Computed values

Q: What does DFT-r2SCAN give for an O atom (bonded to 2 Ga and 1 Zn; 3.75 Å from the defect) at an O vacancy holding one H (charge +1; as H on metal; the missing O was bonded to 1 In and 2 Ga; nearest metals Ga at 2.0 Å, In at 2.1 Å, Ga at 2.2 Å, Ga at 3.1 Å and In at 3.6 Å) in amorphous In-Ga-Zn oxide (In:Ga:Zn = 1:4:1) (remark: not checked against measurements; a learned potential made the glass; without the cell's charged background, about 0.2 eV higher per unit of positive charge; with the core hole its sign may differ)?
A: The initial-state O 1s core-level binding energy shift relative to the O average in the defect-free film is -0.13 eV and the initial-state O 1s core-level shift (CLS) from the same atom's binding energy in the pristine structure is -0.17 eV.